With rev-vdW-DF2, we obtain for monolayer boron phosphide on a polar monolayer of CuInP2Se6 (2×2 on 1×1 cells, the polar layer strained to fit, the polar layer's dipole away from boron phosphide, which lies on its side without the Cu) (remark: not checked against measurements) a valence band maximum relative to the vacuum above of -5.324 eV and a conduction band minimum relative to the vacuum above of -4.848 eV.